Crystal	Symmetry	System	Theory	Average volume per atom [Å³/atom]
Rb3AuC4N4	R3c	-	DFT-PBEsol	22.1
PdNi2Sn4	R-3m	at 16 GPa	HSE12	16.9